Formula & Case & Method & Calculated direct gap E$_g$,dir [eV] & experiment \\
\hline
sphalerite ZnTe & (001) plane strained biaxially by +2% & PBE+D3(BJ) & 1.154 & unstrained ZnTe (zinc blende, F-43m): band gap = 2.25 eV \\